Calculated properties

Compound; System; Theory; Remark; Energy of a shear domain wall (Frenkel-Kontorova model) [eV/nm]; Energy of a tensile domain wall (Frenkel-Kontorova model) [eV/nm]; Width of a tensile domain wall (Frenkel-Kontorova model) [nm]
a parallel bilayer of WSe2 sliding from AbA BcB to AbA CaC stacking; under a vertical pressure of 2 GPa, sites lettered from the bottom, anions in capitals; r2SCAN+rVV10; not checked against measurements; 1.216; 1.919; 5.19
parallel-stacked bilayer MoS2 along the AbA BcB → AbA CaC sliding path; sites lettered from the bottom, anions in capitals; r2SCAN+rVV10; not checked against measurements; 0.918; 1.499; 6.73
parallel two-layer InSe with the top layer sliding from BccB to CaaC over an AbbA bottom layer; under a vertical pressure of 2 GPa, sites lettered from the bottom, anions in capitals; rev-vdW-DF2; "not checked against measurements; sensitive to the choice of valence shells"; 0.930; 1.536; 3.76
a bilayer of α-In2Se3 (fourfold side up) on α-In2Se3 (fourfold side down) sliding from AbBcA BaCcB to AbBcA CbAaC stacking; at -2% biaxial strain, sites lettered from the bottom, anions in capitals; rev-vdW-DF2; "not checked against measurements; a layer's own planes slip at some shifts, so it may keep its form only by symmetry; sensitive to the choice of valence shells"; 0.647; 1.216; 6.32